DFT results

With N12, we obtain for Sm2ZnAl (space group Cmmm) a net spin moment of 2.93 μB/atom.